With EAM (force field), we obtain for the (100) surface of Pt8Ag (I4/mmm) (15.1 Å film) a surface energy of 1.88 J/m².
With r2SCAN+SOC, we obtain for a (10-10) slab of hexagonal IrAl6Si2 (P-62m) (d_slab = 11.5 Å) a surface energy of 0.85 J/m².
With r2SCAN+SOC, we obtain for the (11-20) surface of AuSn2Sb (R-3m) (4.2 Å film) (remark: doubtful: it includes the strain energy of another functional's geometry) a surface energy of 0.44 J/m².
Calculations on a (001) slab of orthorhombic Ru3Rh2CoAl6 (Immm) (d_slab = 12.5 Å) with r2SCAN+rVV10 yield a surface energy of 2.67 J/m².